When the (110) surface of NiBi2 (Pa-3) (9.2 Å film) is calculated with HISS, the calculated energy band gap is 0.0 eV.